formula; space group; case; observed; method; remark; computed band gap [eV]
rhombohedral InK2CsCl6; R3, rhombohedral; -1% biaxial strain in the (0001) plane; -; B3PW91; -; 5.45
rhombohedral Mg2Ge3S3Se2; R-3m, rhombohedral; -; -; DFT-HSE06; -; 1.14
GaNbO4; F-43m; -; -; MS2; -; 5.29
trigonal Zn5HgMg2Te8; P3m1, trigonal; -; -; HISS; -; 1.86
spinel Mg2GeO4; -; +3% uniaxial strain along [001]; Mg2GeO4 (spinel, Fd-3m): optical gap 5.1 eV (film, spectroscopic ellipsometry); QSGW; -; 7.31
ferroelectric orthorhombic HfO2; -; -3% biaxial strain in the (001) plane, other dimensions held; unstrained HfO2 (phase not stated): band gap 5.9 eV; DFT-PBEsol; -; 4.41
orthorhombic Al3GaP3Sb; Pmm2, orthorhombic; -; -; DFT-r2SCAN; -; 1.07
orthorhombic ZnBeTe2; Pmn21, orthorhombic; +2.4% uniaxial strain along [001], other dimensions held; -; vdW-DF2; -; 1.37
trigonal WMoAgCs3O8; P3m1, trigonal; on the lattice of Cs3NaMoWO8; -; DFT-HSE06; -; 5.51
In2GaBAs4; Pmm2; -; -; SCAN+rVV10; -; 0.00
hexagonal PdSrO3; P6322, hexagonal; -; -; SCAN+rVV10; -; 2.08
rhombohedral Ir4Sb3AsSe4; R3, rhombohedral; -; -; DFT-r2SCAN; -; 1.16
tetragonal In3As2N; I-4m2, tetragonal; -; -; PBEsol0; doubtful: the run may have ended in a false, metastable or unconverged electronic or spin state; 0.50
rhombohedral BiNaSe2; R-3m, rhombohedral; -; -; DFT-r2SCAN; -; 1.48
tetragonal Ga2InAu; P4/mmm, tetragonal; on the lattice of AuInSn2; -; DFT-r2SCAN; -; 0.00
rhombohedral GaZnNiLa; R3m, rhombohedral; -; -; DFT-PBEsol; -; 0.00
monoclinic AsSeI; P21/m, monoclinic; -; -; r²SCAN+D3(BJ); -; 1.33
tetragonal Li2KSbSe4; I-42m, tetragonal; -; -; DD-PBE0; -; 2.66
GaAlPAs; R3m; -1% uniaxial strain along [0001]; -; SCAN0; -; 2.91
orthorhombic Ta2O5; Cmmm, orthorhombic; at 3 GPa; Ta2O5 (phase not stated) at ambient pressure: band gap 3.9 eV; DFT-HSE06; -; 3.60
triclinic La3KCs2Te5Se; P1, triclinic; -; -; DFT-HSE06; -; 2.36
HfZrNi4; F-43m; -; -; PBEsol+DMFT; -; 0.00
monoclinic TaTl2AgO4; Cm, monoclinic; on the lattice of KTl2TaO4; -; DFT-PBEsol; -; 2.50
ScAlN2; P-4m2; +1% biaxial strain in the (001) plane; -; DFT-HSE06; -; 3.29